SiC in P6_3mc, N_i at the 30° Si-core Shockley partial in the basal plane, 4H polytype, Burgers vector 1/3⟨1-100⟩, line along ⟨11-20⟩, glide plane (0001), core structure: glide set, with its core atoms paired along the line, one defect per 12.3 Å of line
functional: dielectric-dependent r2SCAN hybrid on r2SCAN geometries
remark: the same calculation in r2SCAN missed its lab check in Si
defect–dislocation interaction energy at EF = Eg/2 above the VBM, attraction counted as positive, charge +1 at the core and 0 in bulk: 2.14 eV